gas-phase abstraction Rh(C2H4)2(acac) + OH → Rh(CH3C(O)CHC(CH2)O)(C2H4)2 + H2O, acac: acetylacetonate by r²SCAN-D4//ωB97X-D3(BJ) (remark: the same calculation in ωB97M-V missed its lab check on transition metals' reaction enthalpies) => reaction enthalpy ΔHr (298 K) -106.9 kJ mol⁻¹